Q: What does r²SCAN give for Pr3B2O6Cl3 (P6_3/m)?
A: The average volume per atom is 15 Å^3/atom.

Task: estimate the r²SCAN result for Ti2ON (P4/mmm).
Answer: orbital-resolved DOS at EF for Ti 3d (eV⁻¹ per Ti atom) 0.91, orbital-resolved DOS at EF for O 2p (eV⁻¹ per O atom) 0.10 and orbital-resolved DOS at EF for N 2p (eV⁻¹ per N atom) 0.12

Task: estimate the r²SCAN result for La6Pd13Cd4 (Im-3m).
Answer: orbital-resolved DOS at EF for La 5d (eV⁻¹ per La atom) 0.53, orbital-resolved DOS at EF for La 4f (eV⁻¹ per La atom) 0.050, orbital-resolved DOS at EF for Pd 4d (eV⁻¹ per Pd atom) 0.091 and orbital-resolved DOS at EF for Cd 4d (eV⁻¹ per Cd atom) 0.005

Task: estimate the r²SCAN result for Mg2BaS3 (Immm).
Answer: density of states effective mass for electrons 0.47 m₀, Nc at 300 K 8.2e+18 per cm³, energy distance from the lowest conduction band to the next 1.25 eV, hole effective mass 0.62 m₀, hole density-of-states effective mass 0.68 m₀ and Nv at 300 K 1.4e+19 per cm³

Task: estimate the r²SCAN+rVV10 result for ordered K0.5Li0.5SbSe2 (Cmcm).
Answer: ⟨q_Bader⟩(K) 0.81 e, ⟨q_Bader⟩(Li) 0.87 e, ⟨q_Bader⟩(Sb) 1.04 e and ⟨q_Bader⟩(Se) -0.94 e

Task: estimate the r²SCAN result for ordered Sc5As1.5P1.5 (P-62m).
Answer: average volume per atom 19 Å^3/atom

Task: estimate the r²SCAN result for CuNi5Sc6 (Cmmm).
Answer: ħω_p 5.57 eV, square root of the mean-square Fermi velocity 5.33 ×10⁵ m/s, λ × ρ0 8.72 ×10⁻¹⁶ Ω m², lowest Drude plasma frequency 5.47 eV, Drude plasma energy (maximum over directions) 5.66 eV and resistivity scaling figure of merit ρλ for the best axis 8.44 ×10⁻¹⁶ Ω m²

Task: estimate the r²SCAN result for Ga2Ag5Mg4 (C2/m).
Answer: Bader volume averaged over Mg sites 6.4 Å³, Bader volume averaged over Ag sites 25.0 Å³ and Bader volume averaged over Ga sites 22.6 Å³